{"compound": "Al_6 on TiN(111) whose next N layer is fully replaced by O", "system": "unreacted with the surface", "method": "r²SCAN+rVV10", "remark": "this method missed its lab check; a larger cell may hold a lower, longer shape; an idealized termination; the flat form isn't level", "energy of the heaped or upright form less the flat-lying form [eV]": -0.11}